Sc2VNiOs4B2 [#127] by GGA-PBEsol → formation energy from the elements -0.53 eV per atom